| Formula | Space group | Case | Method | Result |
|---|---|---|---|---|
| tantalum niobium carbide TaNbC2 | - | film, in (10-10) orientation,, ≈8 Å thick, C → Ge substitution at the outermost C sites | DFT (r2SCAN) | density of states within about 0.2 eV of the Fermi level 0.637 states/eV per atom |
| ReSb4 | P-1 | (010) surface, 6.5 Å film | DFT (PBEsol) | density of states within about 0.2 eV of the Fermi level 0.551 states/eV per atom |
| NiCuAl intermetallic | F-43m, #216 | - | DFT (LDA) | density of states within about 0.2 eV of the Fermi level 0.498 states/eV per atom; mean Fermi velocity 6.940 10⁵ m/s |
| Mo2SiGe | - | film, in (100) orientation,, ≈10 Å thick, Mo → W substitution at the outermost Mo sites | DFT (PBE) | density of states within about 0.2 eV of the Fermi level 0.732 states/eV per atom |